* Ca2Fe12P7 in Pm: DFT (r2SCAN) Fermi-level density of states 0.37 per eV per atom
* Sr2Pt2In in Immm: DFT (r2SCAN) Fermi-level density of states 0.50 per eV per atom
* FeCu3Zn4 in P4/mmm: DFT (r2SCAN) Fermi-level density of states 0.32 per eV per atom
* BaAg3Sn2 in C2/m: DFT (r2SCAN) Fermi-level density of states 0.50 per eV per atom
* PrCr4Al8 in I4/mmm: DFT (r2SCAN) Fermi-level density of states 0.27 per eV per atom
* Mg6CrVO8 in P4/mmm: r2SCAN+U Fermi-level density of states 0.066 per eV per atom
* TmNi2Ge2 in I4/mmm: DFT (r2SCAN) Fermi-level density of states 0.59 per eV per atom
* La2CoAgGa in P21/m: DFT (r2SCAN) Fermi-level density of states 0.76 per eV per atom